DFT results

Formula; Space group; Theory; Remark; net spin moment [μB/atom]
cubic Bi4Nd3Ni3; I-43d; DFT (r2SCAN); 4f moments left out; 0.00
A7 Sb; -; r2SCAN+D4; -; 0.00
tetragonal CeHoSi; I4/mmm; r2SCAN+rVV10; "4f moments left out; the magnetic order is undecided"; 0.24
orthorhombic RhSc2Y; Pnma; DFT (r2SCAN); -; 0.14
monoclinic NiC8O2N6H12S2; P2_1/c; r2SCAN+rVV10; -; 0.00
monoclinic Ag2GeMgS2Se2; C2; DFT (r2SCAN); -; 0.00
Ni47Ge16P; I4/mmm; DFT (r2SCAN); -; 0.00
trigonal Bi2SbSe3; P-3m1; r2SCAN+rVV10; -; 0.00
Nb4NiSi; P4/mcc; DFT (r2SCAN); -; 0.00
Cr2TcSe4; C2/m; r2SCAN+rVV10; the magnetic order is undecided; 0.72
Zr2HgN; P63/mmc; DFT (r2SCAN); -; 0.00
Ca2NiIrO6; P21/c; DFT (r2SCAN); -; 0.00